Formula & Space group & System & Theory & Remark & Energy of formation [eV per atom] \\
\hline
ordered In$_{0.5}$Al$_{0.25}$Ga$_{0.25}$Te & Cm & - & PBEsol & - & -0.27 \\
ordered Mg$_{0.5}$Cd$_{0.5}$SnO$_3$ & R3 & - & PBEsol & - & -1.81 \\
ordered W$_{0.375}$Mo$_{0.625}$ & C2 & - & HSE06 & - & 0.00 \\
triclinic AgSeO3 & P-1, triclinic & - & rVV10 & - & -0.53 \\
Hf$_3$Se$_2$S$_3$Te & P1 & - & rev-vdW-DF2 & - & -1.50 \\
ordered In$_{0.75}$Al$_{0.25}$Sb & R3m & - & r²SCAN & - & -0.24 \\
BaAgCu & P-6m2 & - & r²SCAN & - & -0.12 \\
Zn$_2$PdZr$_3$ & P4/mmm & - & OFR2 & doubtful: it includes the strain energy of another functional's geometry & -0.38 \\
Ca$_4$NBiTe & Cmcm & - & LDA & - & -1.37 \\
MgYB$_4$ & P6/mmm & (1,1) superlattice & PET-OMAD-S (machine-learned potential) & - & -0.35 \\
Lu2ZrIn & P4/mmm & - & HSE06 & - & -0.25 \\
MoRuCN & Amm2 & - & r²SCAN+SOC & - & 0.11 \\
In$_4$NiCuCa$_2$ & Amm2 & - & LDA & doubtful: it includes the strain energy of another functional's geometry & -0.38 \\
ordered Sc$_{0.5}$In$_{0.25}$Al$_{0.25}$N & C2/m & - & LDA & doubtful: it includes the strain energy of another functional's geometry & -1.69 \\
lanthanum orthoantimonate (LaSbO$_4$) & Cmmm & - & HSE06 & doubtful: it includes the strain energy of another functional's geometry & -2.28 \\
CuPtTi$_4$ & P4/mmm & - & LDA & doubtful: it includes the strain energy of another functional's geometry & -0.38 \\